formula & symmetry & system & theory & result \\
\hline
quartz (SiO$_2$) & P3$_2$21, no. 154 & interstitial boron atom (B$_\text{i}$), charge state +3 & r2SCAN & Bader charge on a single O atom at 3.5 Å from the defect centre -1.60 e \\
monoclinic ZnGaInO$_4$ & P2/m, no. 10 & defect pair of a magnesium atom occupying a zinc lattice site and an aluminum atom occupying a zinc lattice site (MgZn–AlZn), row-ordered Ga/Zn, charge state +1 & r2SCAN & Bader charge on a single O atom at 1.0 Å from the defect centre -1.51 e; Bader charge on a single O atom at 2.4 Å from the defect centre -1.44 e; Bader charge on a single O atom at 2.5 Å from the defect centre -1.42 e; O Bader charge averaged over 2 atoms located 2.6 Å from the center of the defect -1.35 e; O Bader charge averaged over 2 atoms located 2.7 Å from the center of the defect -1.34 e; Ga Bader charge averaged over 2 atoms located 2.8 Å from the center of the defect 1.92 e \\